First-principles data

crystal & symmetry & case & method & theoretical VBM–CBM gap [eV] \\
\hline
Ra$_{2}$Sn(111) surface & #225 & t$_{film}$ = 19.6 Å & LDA+SOC & 0.00 \\
AsSc$_{2}$ & #129 & - & PBEsol & 0.00 \\